Computed values

1. Ga4InBP6 in P3m1, Ge-for-P substitution (Ge_P) (site 5 of 6), 1 in 24: DFT (r2SCAN) lattice constant a 3.808 Å, lattice constant c 18.92 Å, mean distance from the doped site to its 4 nearest neighbours 2.397 Å, change in volume per atom 0.492 %
2. Al2CuCo2 in R-3m, neutral Al monovacancy (V_Al), 35-atom cell: DFT (r2SCAN) mean outward shift of the defect site's first shell of neighbours -0.025 Å, largest shift of a host atom 0.056 Å
3. WTa2Hf2C5 in R-3m: r²SCAN-L density of states within about 0.4 eV of the Fermi level 0.282 states/eV per atom
4. CuCo6Ti5 in C2/m, neutral Co monovacancy (V_Co) (13-fold site), 24-atom cell, from the pure elements: hybrid DFT (HSE06) (remark: doubtful: it includes the strain energy of another functional's geometry) formation energy 0.26 eV
5. Cd4ZnBeTe6 in Cm: DFT-PBEsol hole mass (harmonic mean over directions) 0.226 m_e, energy of mixing from BeCd2Te3 and ZnCd2Te3 in the Cmc21 structure 1.953 meV/atom
6. FeCu3Se4 in P-43m, Ga-for-Fe substitution (Ga_Fe), 1 in 4: DFT-PBEsol lattice constant a 5.430 Å, mean distance from the doped site to its 4 nearest neighbours 2.521 Å, change in volume per atom -0.487 %
7. GaMgBa in P4/nmm, Ag-for-Mg substitution (Ag_Mg), 1 in 8: vdW-DF (remark: doubtful: it includes the strain energy of another functional's geometry) substitution energy 0.30 eV
8. ordered Co2VSi1.5Ge0.5 in Amm2: hybrid DFT (HSE06) computed band gap 0.00 eV
9. Au4Ti in I4/m, Al-for-Au substitution (Al_Au), 6.25% Al: DFT-PBEsol (remark: doubtful: the average over energy may be far from the value at the Fermi level itself, and can even change the other way) density of states within about 0.4 eV of the Fermi level 0.735 states/eV per atom
10. MnK2H6 in Fm-3m: DFT (r2SCAN) Poisson's ratio (Hill average) 0.264, longitudinal speed of sound in a polycrystal 4.177 km/s, transverse speed of sound in a polycrystal 2.367 km/s, elastic Debye temperature 320.2 K
11. ordered Zr0.5Ti0.5GeO4 in P2, neutral O monovacancy (V_O) (next to 1 Ge and 1 Ti), 24-atom cell: hybrid DFT (HSE06) computed widest gap near the Fermi level 2.383 eV, computed gap between filled and empty levels 2.383 eV
12. ordered Hf0.5Ti0.5Ag in P4mm: r²SCAN-L (remark: doubtful: it includes the strain energy of another functional's geometry) formation energy -0.03 eV per atom
13. CaSr2Ba3O6 in P-62m: optB88-vdW electron effective mass 0.61 electron masses
14. AgScLa2 in P4mm, (110) surface, 20.1 Å film: r²SCAN+SOC density of states within about 0.2 eV of the Fermi level 1.260 states/eV per atom
15. Cd2BeMgTe4 in Cm, (010) surface, 4.4 Å film: hybrid DFT (HSE06) computed smallest direct gap 3.213 eV
16. Co4IrFe in Pmmm, (110) surface, 4.1 Å film: HSEsol (remark: not the ground state) magnetic moment 1.91 μB per atom
17. Ag6Au3Cu in C2: EAM (force field) shear modulus (Hill average) 36.06 GPa, Young's modulus (Hill average) 98.78 GPa, highest zone-centre vibration of the computed cell 182.2 cm⁻¹, energy of mixing from Au2Ag3 and Cu2Ag3 in the Immm structure -11.07 meV/atom, Poisson's ratio (Hill average) 0.369, longitudinal speed of sound in a polycrystal 3.637 km/s
18. RbO2I in Cmcm: MACE-MPA-0 (machine-learned potential) (remark: doubtful: it relaxed to a cell whose proportions differ from the given one's by over 8%) volume 23.2 Å³ per atom
19. RuTiSi in Pnma, (010) surface, 3.9 Å film: DFT-PBEsol surface energy 2.32 J/m²
20. namansilite (MnNaSi2O6), (001) surface, 10.4 Å film: DFT (r2SCAN) work function 6.44 eV
21. Bi2SnAu in Pmmn, (100) surface, 5.9 Å film: optB88-vdW (remark: doubtful: it includes the strain energy of another functional's geometry) surface energy 0.50 J/m²
22. MnTlSbI6 in P312, (11-20) surface, 7.5 Å film: hybrid DFT (HSE06) electron affinity 3.61 eV
23. NbCuTe2 in P21/m, (001) surface, 13.8 Å film: HISS (remark: doubtful: it includes the strain energy of another functional's geometry) surface energy 0.46 J/m²
24. LaYCu2O4 in P-3m1, (11-20) surface, 5.5 Å film: DFT-PBEsol ionization energy 3.47 eV